First-principles data

| Formula | Space group | Case | Functional | Remark | Result |
|---|---|---|---|---|---|
| tetragonal YNi₂Ge₂ (yttrium nickel germanide) | I4/mmm | r2SCAN-relaxed structure | HSE06 | - | product of bulk resistivity and electron mean free path for current along a, with constant mean free path 12.6 ×10⁻¹⁶ Ω m²; resistivity–mean free path product for transport along c, constant-λ approximation 8.71 ×10⁻¹⁶ Ω m²; resistivity scaling figure of merit ρλ (constant-λ approximation, from orientation-averaged σ) 11.0 ×10⁻¹⁶ Ω m² |
| gaseous InEt2 | - | - | PBE0-D3(BJ) | - | molecular dipole 0.46 D; orbital energy of the HOMO -4.77 eV; calculated HOMO–LUMO gap 2.58 eV; zero-point energy (ZPE) 333.9 kJ/mol; entropy at 298 K and standard pressure 397 J/(mol K); harmonic wavenumber of the strongest infrared band 3020 cm^-1 |
| gaseous Pt(MeCp)(CH3)3 | - | - | PBE0-D3(BJ) | - | magnitude of the electric dipole moment, μ 1.99 D; E(HOMO) -6.24 eV; calculated HOMO-LUMO gap 6.00 eV; zero-point energy (ZPE) 583.8 kJ/mol; entropy S°(T) at T = 298 K 480 J/(mol K) |
| H_i in a-In-Ga-Zn-O (In:Ga:Zn = 3:2:1) | - | - | DD-PBE0 | a learned potential made the glass; not checked against measurements; in r2SCAN it would probably ionise first at some sites | standard deviation over sites of the lowest single-hop migration barrier for H moving between metal atoms, charge state -1 0.40 eV |
| fcc Ir(001) junction with an F areal density of 6.8 × 10¹⁸ m⁻² between the two Ir leads | - | lower layer first, close-packed rows parallel | LAK + Landauer transport | the same calculation in r2SCAN missed its lab check on sharp joins of pure metals; an idealized interface; a lower structure may exist | area-specific resistance 0.628 fΩ m²; average electron reflection coefficient 55.4 %; Landauer G/A 0.8833 ×10¹⁵ S/m² |
| *CH₃CCH₃ → *CH₃CCH₂ + *H on C54-TiSi₂(111) (Si-terminated) | - | - | RPBE//rev-vdW-DF2 | not checked against measurements | ΔE_rxn (species adsorbed separately) -0.11 eV |
| Mo(110), with half a layer of O in threefold hollows (2×1) | - | C atom (bonded to 3 H and C; one of 2 alike) of intact adsorbed 3-hexyne, coverage 0.89 per nm² | RPBE ΔSCF on r²SCAN+rVV10 geometries | its lab check passed, but had no case like this; a bond of the surface opens | C 1s core-level binding energy (CLBE, Fermi-level reference, aligned to one measured peak) 284.45 eV |
| gaseous ZnCl(dmp) | - | dmp: 3-dimethylaminopropyl | PBE0-D3(BJ) | - | molecular dipole 4.72 D; orbital energy of the HOMO -6.77 eV; calculated HOMO–LUMO gap 6.38 eV; zero-point energy (ZPE) 444.4 kJ/mol; entropy at 298 K and standard pressure 424 J/(mol K); harmonic wavenumber of the strongest infrared band 3002 cm^-1 |
| [Cu(C₄H₃O₆)(H₂O)₃]− in water | - | square pyramidal, doublet, ligand bound by 1 alcohol O and 1 carboxyl O, protonated at alcohol O; ligand, in any protonation state: L-tartrate | ωB97M-V/SMD//B3LYP-D4 with no outer waters | - | Cu charge in Knizia's intrinsic atomic orbital scheme 1.38 e; intrinsic atomic orbital charge on the L-tartrate ligand -2.52 e; mean IAO charge of the aqua ligands 0.05 e; q_IAO(most positive H) 0.439 e; Cu spin population 0.72 |
| Ta at the coincidence interface of Mo(110) with bcc Ta(110) | - | one impurity atom per 0.63 nm², near-coincidence match of 9:8 surface cells, in-plane rotation 19.5°, misfit accommodated by straining the tantalum 1.1% and 1.1% | PBEsol | not checked against measurements; an idealized interface, with no sites tried inside the Ta; an atom of the conductor has entered the other material | segregation energy at the preferred site with respect to the substitutional position in bulk Mo (negative = exothermic) 0.07 eV |
| a-SiOCN containing 11 at.% H (Si₄₀O₄₀N₁₈C₁₀H₁₄ cell) | - | reaction Si-O + H2 → Si-H + H-O of one molecule with one Si-O bond, 3 typical bonds, averaged | PBE0-D3(BJ) on r²SCAN+rVV10 geometries | barely checked against measurements; the glass is a bond-switching model; probably about 0.2 eV too low, to judge by coupled cluster on molecules; at some sites the attacked bond doesn't fully break | transition state energy ETS (referenced to the free gas and pristine glass) 2.71 eV; ETS − E(lowest state of the molecule beside the bond) 2.75 eV |
| the gas-phase dissociation Ge(SiMe3)Cl3⁻ → Ge(SiMe3)Cl2 + Cl⁻ | - | - | ωB97M-V//ωB97X-D3(BJ) | not checked against measurements | dissociation energy D_0 1.52 eV |
| the aqueous cleavage of the Si-Si bond of Si(SiH3)(OH)2-SiH3 (a cluster model of silicon) by NH2O⁻ | - | 3 further explicit waters, etchant at 1 mol/L, associative path | ωB97M-V/SMD//B3LYP-D4 | this method missed its lab check | Gibbs free energy of activation ΔG‡ at 25 °C for the greatest climb from the reactants or any previously reached minimum 32.2 kJ/mol; log10 of the per-bond transition state theory rate in s⁻¹ at 25 °C in 1 M etchant 7.2 |
| an isolated pair of neutral Zr and Cd atoms | - | lowest electronic state found, spin-unrestricted | scalar-relativistic r²SCAN | - | ⟨S²⟩ value at R = 2.2 Å 6.01; ⟨S²⟩ value at R = 2.4 Å 6.01; ⟨S²⟩ value at R = 2.6 Å 6.01; ⟨S²⟩ value at R = 2.8 Å 6.01 |
| polar orthorhombic (Pca21) Hf₀.₅Zr₀.₅O₂ with Ti on 6.25% of the cation sites | - | (111) layer, +3% biaxial strain, one quasi-random Hf₁₅Zr₁₅Ti₂O₆₄ structure, lowest polarization-inversion path found with no constraint on the path, 32 formula units | HSE06 on r²SCAN+rVV10 geometries | not checked against measurements | polarization reversal barrier 11.8 meV per formula unit |
| gas-phase reaction WCl4(OiPr)2 → WCl3(OiPr)2 + Cl | - | - | PBE0-D3(BJ) | - | W-Cl bond distance to the departing ligand in the reactant complex 2.360 Å; total Wiberg-Mayer bond order to the dissociating ligand 0.75; relaxed bond force constant k_relaxed for the bond that dissociates 165 N/m; q_Bader(leaving ligand) in the reactant -0.54 e; De to unrelaxed fragments 330 kJ/mol |
| FeSi-type RuSi | P213 | interstitial Cr | r²SCAN with HSE06 band edges | an unsure finite-size correction; a lower state may be missing; spin-orbit coupling matters here, and is left out; less sure for a partly filled d or f shell; this method missed its lab check | (2+/3+) thermodynamic transition level above the valence band edge 0.37 eV; (2+/3+) thermodynamic transition level below the conduction band edge 0.37 eV |
| Ge(100)-(2×1), with one Br on each dimer atom | - | etch step (*Ge)2GeBr2 + HF(g) → (*Ge)GeBr2F + *GeH (HF breaking the Ge-Ge back bond; once the site has reacted with 1 Br2), 1.28 nm² cell | RPBE//r²SCAN+rVV10 | r2SCAN+rVV10 missed its lab check on barriers; a barrierless path may exist; a higher saddle may lie on the way; includes the strain of a crowded layer; other bonds change too; the saddle covers only a later part of the step | barrier height ΔE‡ above the adsorbed pre-reaction complex -0.20 eV; ΔE‡ measured from the separated reactants 0.16 eV; effective barrier (largest energy rise from an earlier to a later state along the pathway) 0.36 eV |
| the reaction SiCl3N(C(CH3)(NCH(CH3)2))(CH(CH3)2)* → SiCl2N(C(CH3)(NCH(CH3)2))(CH(CH3)2)* + Cl* on Co/Si-terminated CoSi(100) | - | - | harmonic transition-state theory on RPBE//rev-vdW-DF2 | - | common logarithm of the rate constant of the back reaction in s⁻¹ per site, at 300 °C and unit coverages -2.5; base-10 logarithm of the reactive sticking coefficient at 300 °C -21.2 |
| the intermediate in the aqueous cleavage of the Ga-O bond of Ga(OH)2(H2O)-OGa(OH)2(H2O) (a cluster model of Ga2O3) by acetic acid | - | 3 further explicit waters, etchant at 1 mol/L, a path on which the metal first binds the new group; at this point: with the bond whole and a new group other than water on the metal | B3LYP-D4/C-PCM | - | Ga-O bond distance (bond to the leaving group) 1.910 Å |
| wz-AlN:Be,Si with 12.5% Be and 12.5% Si as percentages of all cation sites | - | stress-free, single Al₃₆Be₆Si₆N₄₈ special quasirandom structure, collective polarization reversal through the hexagonal-BN-like intermediate | LDA | not checked against measurements | polarization reversal barrier 232.5 meV per formula unit; energy of the polarization-reversed state with respect to the starting state, for a fixed dopant arrangement 0.8 meV per formula unit; spontaneous polarisation along c, taken as half the switched charge 141.2 μC/cm² |
| c-Si | - | In_Si-Al_Si, charge -1, spin 1/2, about C3v symmetry, nucleus: Si with 4 Si at 2.35 to 2.36 Å, 3.68 Å from the atom with the most spin, mean of 3 alike | DD-PBE0 on HSE06 geometries | - | N↑ − N↓ in the atom's Voronoi cell 0.028 electrons |
| sublimation Zn4(C2H7N2)4(Et)4(s) → Zn4(C2H7N2)4(Et)4(g) (C2H7N2 has SMILES CN(C)[NH-]) | - | crystal of discrete molecules packed in P21/c, 4 f.u. in the primitive cell | r²SCAN+rVV10//rev-vdW-DF2 | the same calculation in rev-vdW-DF2 missed its lab check on differences between like compounds | E_sub (no ZPE or thermal corrections) 171.6 kJ/mol; ΔH_sub(298 K) estimated as ΔE_static − 2RT 166.6 kJ/mol |
| reaction [Ce(C₂O₄)(H₂O)₆]⁺ ⇌ [Ce(C₂O₄)(OH)(H₂O)₄] + H₂O + H⁺ in aqueous solution | - | ligand, in any protonation state: oxalate | ωB97M-V/SMD//B3LYP-D4 with no outer waters and a literature proton hydration energy | this method missed its lab check; the method's mean absolute error on like measurements is 4.1 log units; a structure keeps a stray imaginary mode | −log₁₀ Ka (T = 25 °C) 8.6; standard Gibbs free energy change for the reaction at 25 °C 49.1 kJ/mol |